Simulation summary

Formula & System & Theory & Remark & ¹³C Fermi contact term a [MHz] & Anisotropic ¹³C HFC A_aniso (A∥ = A_iso + 2A_aniso) [MHz] & Voronoi spin population of the atom [electrons] \\
\hline
zinc-blende CSi & Pt_Si, 3C polytype, charge 0, spin 1, about Cs symmetry, nucleus: C with 3 Si at 1.84 to 1.88 Å and 1 Pt at 2.05 Å, 2.05 Å from the atom with the most spin & DD-PBE0 on HSE06 geometries & the ground state is unsure & 8.83 & 8.16 & 0.205 \\